{"formula": "CNH2 on the (0001) surface of cobalt", "xc": "rev-vdW-DF2", "minimum bond length from adsorbed-species carbon to surface cobalt [Å]": 1.86, "internal C-N bond length of the adsorbate [Å]": 1.35, "internal N-H bond length of the adsorbate [Å]": 1.02}